Calculated properties

When a surface Cu atom (bonded to 9 Cu, and to Ge of the adsorbate; level with the adsorbate-free surface's top heavy atom) beside intact adsorbed GeH2 on bare Cu(111) slab (coverage 1.14 per nm²) is calculated with RPBE ΔSCF on r2SCAN+rVV10 geometries (remark: its lab check passed, but had no case like this; at best metastable, as a reacted form is lower), the Cu 2p3/2 core-level binding energy (CLBE, Fermi-level reference, aligned to one measured peak) is 932.88 eV and the Cu 2p3/2 binding energy shift relative to the substrate peak is 0.07 eV.